Simulation summary

1. RuPdGaAl [Pmmm]: GGA-PBEsol D(E) averaged from about 0.4 eV below to about 0.4 eV above EF 0.314 states/eV per atom
2. MgLi3 [Pm-3m], Hg atom occupying a Li lattice site (Hg_Li), 1-in-24 replacement: SOGGA D(E) averaged from about 0.4 eV below to about 0.4 eV above EF 0.415 states/eV per atom